{"formula": "Ti2Te3", "sg": "P2_1/m", "xc": "r²SCAN+rVV10", "net magnetic moment μ [μ_B/atom]": 0.40}
{"formula": "Mg2V4O9", "sg": "C2/c", "xc": "r²SCAN+U", "net magnetic moment μ [μ_B/atom]": 0.40}
{"formula": "NiFeO(PO4)", "sg": "Pnma", "xc": "r²SCAN+U", "net magnetic moment μ [μ_B/atom]": 0.00}
{"formula": "Y2MoCrSi2C", "sg": "Cm", "xc": "r²SCAN", "net magnetic moment μ [μ_B/atom]": 0.00}